| crystal | case | method | remark | ¹⁹⁷Au Fermi contact term a_iso [MHz] | axial hyperfine constant b of the ¹⁹⁷Au nucleus (where A∥ = a + 2b) [MHz] |
|---|---|---|---|---|---|
| silicon | Au–Na complex (Au_Si–Na_i), charge +1, spin 1/2, about Cs symmetry, nucleus: Au with 4 Si at 2.42 to 2.49 Å and 1 Na at 2.68 Å, part of the defect, 2.42 Å from the atom with the most spin | PBEsol on HSE06 geometries | transition-metal guests' couplings missed their lab check; the ground state is unsure | -12.2 | 13.3 |